crystal  system  functional  remark  result
a-SiO2 with 4.1 surface OH sites per nm²  band of the antisymmetric Si-O stretch of O bonded to two Si (one mode per cell) at the reacting site after the step O-H* + SiMe3(NC4H8) → O-SiMe2(NC4H8)* + CH4, supercell cross-section 1.5 nm²  r2SCAN+rVV10  one small patch, and a learned potential made the glass; the product may have lower forms  mean bond distance of the stretching bonds 1.618 Å; Cartesian force constant of the bonded pair projected onto the bond axis 26.1 eV/Å²
(0001)-oriented α-Al2O3 with a hydroxylated surface (15.3 bridging OH sites/nm²)  band of the C-H stretch of CH bonded to two C (5 modes per cell) at the reacting site after the step O-H* + SiPh(OMe)3 → O-SiPh(OMe)2* + MeOH, supercell cross-section 1.4 nm²  rev-vdW-DF2  the product may have lower forms  mean bond distance of the stretching bonds 1.095 Å
otherwise H-covered Si(001)-2×1  band of the antisymmetric Ge-H stretch of GeH2 bonded to two Ge (one mode per cell) at the reacting site after the step Ge2H6(g) → Ge2H5* + H* (at the two atoms of one dimer (bare Si and bare Ge)), 2.4 nm² cell  PBEsol  the product may have lower forms  mean bond distance of the stretching bonds 1.540 Å
hydroxylated monoclinic HfO2(-111), with 2.3 terminal OH and 2.3 bridging OH per nm²  band of the O-H stretch of hydrogen-bonded OH bonded to two Hf (one mode per cell) at the reacting site after the step O-H* + RuCp2 → O-Ru(C5H5)* + CpH, 1.3 nm² cell  rev-vdW-DF2  the product may have lower forms  mean bond distance of the stretching bonds 1.005 Å
Ge(100)-(2×1), with one H on each dimer atom  band of the antisymmetric C-H stretch of CH3 bonded to N (one mode per cell) at the reacting site after the step Ge-H* + Hf(NEtMe)4 → Ge-NEtMe* + HfH(NEtMe)3, 1.3 nm² cell  PBEsol  the product may have lower forms  mean bond distance of the stretching bonds 1.105 Å
(0001) face of beta-Si3N4 carrying 6.0 OH sites and 6.0 NH sites per nm²  band of the Si-O stretch of OH bonded to Si (3 modes per cell) at the reacting site after the step O-H* + Hf(NMe2)4 → O-Hf(NMe2)3* + HNMe2, supercell cross-section 1.5 nm²  PBEsol  the product may have lower forms  mean bond distance of the stretching bonds 1.641 Å
GaN(10-10), clean surface  band of the Mo-O stretch of O bonded to Mo (one mode per cell) at the reacting site after the step MoO2Cl2 → MoO2Cl* + Cl*, supercell cross-section 1.0 nm²  PBEsol  the product may have lower forms  mean bond distance of the stretching bonds 1.670 Å
clean Ir(111)  band of the C-H stretch of CH bonded to two C and Ru (the higher in wavenumber of 2 such; 6 modes per cell) at the reacting site after the step Ru(EtCp)2 → C14H17Ru* + H* (Ru(EtCp)2 dissociates at a C-H bond of an ethyl's CH3), supercell cross-section 1.0 nm²  rev-vdW-DF2  the product may have lower forms  mean bond distance of the stretching bonds 1.090 Å
a-InGaZnO4 with 6.9 surface OH sites per nm²  band of the Ga-O stretch of O bonded to Ga and Mo (mixed with the symmetric Mo-O stretch of O bonded to Ga and Mo; the lower in wavenumber of 2 such; one mode per cell) at the reacting site after the step O-H* + O-MoO2Cl* → (O)2MoO2* + HCl (earlier: MoO2Cl2 binds at O-H and loses Cl as HCl), supercell cross-section 1.2 nm²  PBEsol  one small patch, and a learned potential made the glass; the product may have lower forms  mean bond distance of the stretching bonds 1.876 Å
Si0.5Ge0.5(100) surface with OH on the dimer Si and H on the dimer Ge, in a zigzag pattern along each row  band of the antisymmetric N-C stretch of CH3 bonded to N (3 modes per cell) at the reacting site after the step O-H* + Hf(NMe2)4 → O-Hf(NMe2)3* + HNMe2, supercell cross-section 1.2 nm²  r2SCAN+rVV10  one random arrangement of the alloy; the product may have lower forms  mean bond distance of the stretching bonds 1.447 Å; Cartesian force constant of the bonded pair projected onto the bond axis 20.7 eV/Å²
clean Ru(0001)  band of the symmetric C-H stretch of CH3 bonded to Ga (2 modes per cell) at the reacting site after the step GaMe3 → GaMe2* + Me*, supercell cross-section 1.0 nm²  r2SCAN+rVV10  the product may have lower forms  mean bond distance of the stretching bonds 1.094 Å; Cartesian force constant of the bonded pair projected onto the bond axis 30.2 eV/Å²